Simulation summary

| Formula | Case | Functional | Remark | Energy of the transition state less that on the clean surface, both relative to the gas [eV] |
|---|---|---|---|---|
| reaction CoCp(CO)2* → Co(cyclo[CCHCHCHCH])(CO)2* + H* on Co/Si-terminated CoSi(100) precovered with 6.4 Cl per nm² | surface cell area 1.56 nm² | rev-vdW-DF2 | this method missed its lab check on clean surfaces' barriers | 1.54 |
| reaction Ni(tmeda)Cl2* → Ni(tmeda)Cl* + Cl* on Ni/Si-terminated NiSi(111) precovered with 2.6 N(CH3)2 per nm² | 1.54 nm² cell, tmeda: tetramethylethylenediamine | RPBE//rev-vdW-DF2 | the barrier may be too high, as the path starts above the reactants' lowest state; may be bound too weakly, as this method favours another spin; it binds differently on the clean surface | 3.07 |
| SiHCl3* → SiCl3* + H* over Si-terminated CoSi2(111) in the presence of 0.7 iPr-DAD per nm² | 1.49 nm² cell, iPr-dad: 1,4-diisopropyl-1,4-diazabutadiene | optB88-vdW//rev-vdW-DF2 | the same calculation in rev-vdW-DF2 missed its lab check on clean surfaces' barriers; DFT didn't follow the whole path; the clean surface's cell may differ in width | -0.26 |
| reaction Rh(acac)3* → Rh(CH3C(O)CHC(CH2)O)(acac)2* + H* on Rh(211) precovered with 5.6 NH per nm² | 1.78 nm² cell, acac: acetylacetonate | RPBE//rev-vdW-DF2 | it binds differently on the clean surface | 0.33 |
| bond cleavage in BH3* to yield BH2* and H* on Mo(321) with an acetylacetonate adlayer of 1.8 ligands nm⁻² | 1.67 nm² cell, acac: acetylacetonate | r2SCAN+rVV10//rev-vdW-DF2 | the same calculation in rev-vdW-DF2 missed its lab check on clean surfaces' barriers; the layer has a lower arrangement that the search missed; the clean surface's cell may differ in width | -0.15 |
| reaction Ni(dmap)2* → Ni(CH3N(CH3)CH2C(CH3)O)(dmap)* + H* on Al/Ni-terminated NiAl(110) precovered with 21.9 Ni per nm² | 1.64 nm² cell, dmap: 1-dimethylamino-2-propoxide | optB88-vdW//rev-vdW-DF2 | the same calculation in rev-vdW-DF2 missed its lab check on clean surfaces' barriers; the clean surface was searched harder than the layer; it binds differently on the clean surface | -1.21 |
| the reaction Ru(PF3)2* → Ru(PF3)* + PF3* on Ru/Si-terminated CsCl-type RuSi(110) precovered with 6.2 P per nm² | 0.97 nm² cell | r2SCAN+rVV10//rev-vdW-DF2 | the same calculation in rev-vdW-DF2 missed its lab check on clean surfaces' barriers; the surface itself rearranges; the layer rearranges into a higher form than its reference, and a lower one may exist; the clean surface was searched harder than the layer; the clean surface's value is doubtful | -0.18 |
| reaction Ru(CH2CHCHCH2)(PhEt)* → Ru(CH2CHCHCH)(PhEt)* + H* on Ru(10-15) precovered with 5.9 NH per nm² | 1.69 nm² cell, PhEt: ethylbenzene | rev-vdW-DF2 | this method missed its lab check on clean surfaces' barriers; the layer rearranges into a higher form than its reference, and a lower one may exist; the search may have missed a lower arrangement of the layer; it binds differently on the clean surface | 1.71 |